DFT (PBEsol) predicts that the band of the antisymmetric C-H stretch of CH2 bonded to C and N (one mode per cell) at the reacting site after the step O-H* + SiMe3(NEt2) → O-SiMe2(NEt2)* + CH4 on alpha-cristobalite SiO2 (101) surface carrying 4.9 × 10¹⁴ single silanols/cm² (cell covering 1.6 square nanometres) (remark: such values missed their lab check in r2SCAN+rVV10; the product may have lower forms) has a harmonic wavenumber of 2994 cm-1.